Q: What does r2SCAN+rVV10 give for a freestanding (101)-oriented tetragonal HfO2 (P42/nmc) thin film with a thickness of 8 cation layers (both surfaces with 4 × (2 F in place of one O) per 45 Å² cell each, indexed to a 3.6 Å × 3.6 Å × 5.2 Å cell) (remark: not checked against measurements; it may have no barrier to the lower form; only metastable; the k-mesh can miss a band edge)?
A: The electron affinity χ referenced to the bulk CBM on the side with the higher vacuum level is 3.08 eV and the electron affinity from the bulk CBM at the surface with the lower vacuum level is 2.93 eV.

Q: What does r2SCAN+rVV10 give for a free-standing (110) film of 8 cation layers cut from polar orthorhombic (Pca21) ZrO2 (polar axis c, 1×2 cell, bare) (remark: not checked against measurements; the k-mesh can miss a band edge)?
A: The electron affinity from the bulk CBM, averaged over both surfaces is 1.72 eV.

Q: What does HSE06 on r2SCAN+rVV10 geometries give for a vacuum-separated Hf0.5Zr0.5O2 (-111) slab containing 3 cation layers and constructed from the monoclinic structure (space group P21/c) (layered order with Hf and Zr each on every other plane, no surface passivation) (remark: not checked against measurements; the k-mesh can miss a band edge)?
A: The electron affinity from the bulk CBM, averaged over both surfaces is 2.54 eV.

Task: estimate the one-shot HSE06 on r2SCAN+rVV10 orbitals and geometries result for a free-standing rutile (P42/mnm) TiO2(110) slab with 4 cation layers (in-plane lattice: relaxed, reference area: as cut, surfaces: bare) (remark: not checked against measurements; one-shot gaps come out too wide in this compound; the k-mesh can miss a band edge).
Answer: electron affinity E_vac − E_C (avg. of both sides) 4.34 eV and calculated VBM–CBM gap (counting any surface states) 4.1 eV